First-principles data

TlHClBr in #8, (010) facet, 12.5 Å thick layer by HISS → theoretical E_gap 4.7 eV
PdNb2S2Se4 in #12, free-standing 2D crystal, 2-layer slab by HSE06 → theoretical E_gap 0.0 eV
HfMoO4 in #141, (110) facet, 3.5 Å thick layer by HSE06 → theoretical E_gap 2.2 eV
Hf4NbN5 in #87, (001) facet, 9.0 Å thick layer by r²SCAN → theoretical E_gap 0.0 eV
Sc4InC2S in #187, (11-20) facet, 6.7 Å thick layer by HSE06 → theoretical E_gap 0.0 eV
VB in I41/amd by HSE12s → theoretical E_gap 0.0 eV; vs lab value: VB (Cmcm): band gap 0 eV (metallic, no gap)
Ta5Mo4 in #139, (110) facet, 6.8 Å thick layer by HSE06 → theoretical E_gap 0.0 eV
Ni6Sn4InBi in #38 by PBEsol → theoretical E_gap 0.0 eV
SrCaNF in #160 by r²SCAN → theoretical E_gap 2.2 eV
LaY5As6 in #12 by BEEF-vdW → theoretical E_gap 0.0 eV
NiSnBi in #166, (11-20) facet, 8.5 Å thick layer by HSE12s → theoretical E_gap 0.0 eV
Zr3Rh2NiGa3 in #189, (10-10) facet, 6.2 Å thick layer by r²SCAN → theoretical E_gap 0.0 eV
Hf3Pd2In3 in P-62m by AM05 → theoretical E_gap 0.0 eV
Hf2Zr2SiC2 in #63 by AM05 → theoretical E_gap 0.0 eV
KHS in #160, (11-20) facet, 9.8 Å thick layer by HSE06 → theoretical E_gap 4.1 eV
BaCa2Mg2In2 in #166, (11-20) facet, 10.2 Å thick layer by HSE06 → theoretical E_gap 0.0 eV